* GaAlBP$_3$ in Cm, No. 8: DFT (r2SCAN) hole mass (harmonic mean over directions) 0.289 m_e, shear modulus (Hill average) 73.37 GPa, Young's modulus (Hill average) 179.0 GPa, Poisson's ratio (Hill average) 0.220, Vickers hardness (empirical estimate) 11.08 GPa
* MgCd3Zn2Se6 in Cm: AK13 hole mass (harmonic mean over directions) 0.574 m_e
* Sc$_3$InAl$_2$N$_6$ in Amm2, No. 38: DFT (r2SCAN) (remark: doubtful) hole mass (harmonic mean over directions) 0.589 m_e
* C4H20B4F2N2O6 in P-1, at 3 GPa: rVV10 (remark: doubtful) hole mass (harmonic mean over directions) 5.439 m_e